DFT results

We ran GGA-PBEsol on Rh$_{2}$NiCu$_{5}$ in C2/m and found that its ρ is 10.04 g/cc, its average nearest-neighbor distance is 2.505 Å, its lattice constant a is 5.297 Å, its lattice constant b is 8.539 Å, its c-axis length is 5.011 Å and its β angle of the conventional unit cell is 121.8 degrees.

We ran GGA-PBEsol on Be$_{2}$Cd$_{3}$SSe$_{4}$ in I$\bar{4}$m2 (-1.5% biaxial strain parallel to (001)) and found that its volume is 22.2 Å³/atom.

When NaAlS2 in P-3m1 is calculated with SevenNet-0+D3(BJ) (machine-learned potential), the G$_{H}$ is 36.70 GPa, the polycrystalline Young's modulus (Hill) is 92.75 GPa, the elastic stiffness constant C$_{11}$ is 139.3 GPa, the elastic stiffness constant C$_{12}$ is 49.06 GPa, the elastic stiffness constant C$_{13}$ is 25.86 GPa and the elastic stiffness constant C$_{33}$ is 115.3 GPa.

When ordered Hg$_{0.75}$Zn$_{0.25}$S$_{0.5}$Se$_{0.5}$ in Cmm2 is calculated with HSE, the computed lowest direct band-gap energy E$_{dir}$ is 0.661 eV.